First-principles data

compound  space group  case  functional  remark  result
Pt2SeS  Fmmm  -  GGA-PBEsol  doubtful: the cell and its end members may not have kept one structure  ΔH_mix relative to PtS (P42/mmc) and PtSe (P42/mmc) 24.10 meV/atom
Cs6Au2IBr3  C2  -  r²SCAN  -  lattice parameter a 9.049 Å; unit-cell parameter b 15.69 Å; cell parameter along the c axis 9.043 Å; calculated density 4.277 g cm⁻³; average distance from each atom to its closest neighbor 3.637 Å; conventional unit-cell parameter β 109.6 degrees
Ta4TeSe7  P3m1  -  HSE06+D3(BJ)  -  density of states N(E) averaged over approximately EF ± 0.4 eV 0.395 states/eV per atom
MgCd3SeTe3  Pmm2  under uniaxial strain of +2% in the [010] direction, other dimensions fixed  r²SCAN  -  static k value 10